AM05 gives Al1 As1 B2 P2 (space group I-4m2) an enthalpy of formation of -0.15 eV/atom.
LDA (VWN) gives black elemental phosphorus (space group Cmce) (+1.5% shear strain between [100] and [001]) an electronic DOS in a window of about ±0.2 eV centered on the Fermi energy of 0.040 states/eV per atom.
DFT (LDA) gives HfTaNi2Ge4 (space group P4mm) an electronic DOS in a window of about ±0.2 eV centered on the Fermi energy of 0.766 states/eV per atom.
DFT-r2SCAN gives Pb2ScNbO6 (space group P4/mmm) (remark: doubtful) an effective mass of electrons of 0.47 m₀.
DFT-r2SCAN predicts that Al3 Ni5 (space group Cmmm) has an enthalpy of formation of -0.52 eV/atom.
DFT-PBEsol predicts that C1 Ge5 (space group P21) (+4.5% uniaxial strain along [010]) (remark: without LO-TO splitting) has a highest optical phonon frequency at Γ of 522 cm⁻¹.
DFT-PBEsol predicts that Cd8 S6 Se1 Te1 (space group R3m) (+1% uniaxial strain along [0001]) has an average volume per atom of 26.3 Å^3/atom.
DFT-HSE06 predicts that thortveitite-type scandium digermanate has a lowest zone-center optical phonon frequency (negative if imaginary) of 52.01 cm⁻¹.
PET-OMAD-S (machine-learned potential) predicts that In3 Pd1 Pt2 Zn3 Zr3 (space group Imm2) (at 10 GPa) has a lowest zone-center optical phonon frequency (negative if imaginary) of 18.09 cm⁻¹.
DFT-PBEsol predicts that In2Al5As5Bi2 (space group R3m) has a bulk modulus B_0 of 57 GPa.
SCAN+rVV10 gives RbMgP (space group P4/nmm) an average volume per atom of 26.2 Å^3/atom.
DD-PBE0 gives Al1 In2 N4 Sc1 (space group R-3m) (+1.2% biaxial strain in the (0001) plane) a calculated E_gap of 2.59 eV.